Computed values

| Crystal | System | Functional | Remark | Activation barrier for the back reaction starting from separately adsorbed products [eV] |
|---|---|---|---|---|
| reaction SiH3CH3* → CH3* + SiH3* on Si-terminated TaSi2(10-12) precovered with 7.9 CH3 per nm² | 1.53 nm² of surface per periodic cell | optB88-vdW//rev-vdW-DF2 | the same calculation in rev-vdW-DF2 missed its lab check on clean surfaces' barriers; the surface itself rearranges; the layer rearranges into a higher form than its reference, and a lower one may exist; the layer has a lower arrangement that the search missed; the barrier may be too high, as the path starts above the reactants' lowest state; counts from the reactant's rearranged layer; the top may be too high, as its layer is in a higher form than the reactant's; further bonds break past the saddle | 1.85 |